With HSE06+D3(BJ), we obtain for ZrHfSe2Te2 (C2/m) (-0.8% biaxial strain in the (100) plane) a volume of 25.9 Å³ per atom.

With r2SCAN, we obtain for monoclinic Ga2S3 (Cc) (-1.2% biaxial strain in the (001) plane) an energy relative to the unstrained cell of 1.573 meV/atom and a mean in-plane stress, positive in tension of -0.994 GPa.

With MACE-MPA-0+D3(BJ) (machine-learned potential), we obtain for Zn3Mg2Se3S2 (Cm) a shear modulus (Hill average) of 22.77 GPa, a Young's modulus (Hill average) of 60.91 GPa, a highest zone-centre vibration of the computed cell of 346.0 cm⁻¹, a Poisson's ratio (Hill average) of 0.337, a longitudinal speed of sound in a polycrystal of 4.817 km/s and a transverse speed of sound in a polycrystal of 2.386 km/s.

With HSE06, we obtain for Zn5S4Te (P3m1) (-3% uniaxial strain along [1-100], other dimensions held) (remark: without LO-TO splitting) a highest zone-center phonon frequency of 349 cm⁻¹.

Calculations on SnC2N2O2 (P-1) with r2SCAN+rVV10 yield a lowest optical phonon at the zone centre (negative if imaginary) of 38.27 cm⁻¹.

With r2SCAN, we obtain for RuTa3 (Pm-3n) a density of states within about 0.2 eV of the Fermi level of 0.605 states/eV per atom, a shear modulus (Hill average) of 101.3 GPa, a Young's modulus (Hill average) of 267.0 GPa, an elastic constant C11 of 464.3 GPa, an elastic constant C12 of 133.4 GPa and an elastic constant C44 of 72.15 GPa.

Calculations on ZnHg3SnS5 (R3m) with HSE12s+SOC yield a calculated smallest direct gap of 0.873 eV and a hole mass (harmonic mean over directions) of 0.342 m_e.

Calculations on Sc2CH2 (P-3m1) (-0.5% biaxial strain in the (0001) plane) with PET-OMat-S (machine-learned potential) (remark: without LO-TO splitting) yield a highest zone-center phonon frequency of 1136 cm⁻¹.